DFT results

At the r²SCAN+U level, Sr2NbVO6 (#12) shows a magnetic moment of 0.00 μB per atom.
According to r2SCAN meta-GGA, V6MnAl (#200) has a unscreened plasma energy of free electrons of 2.40 eV, a lowest plasmon of 20.06 eV, a plasmonic quality −ε1/ε2 at 633 nm of 0.31, a sunlight absorbed by an opaque piece of 34 %, a daylight through a 10 nm film of 17 % and a mean interband ε2 from 800 to 2500 nm of 72.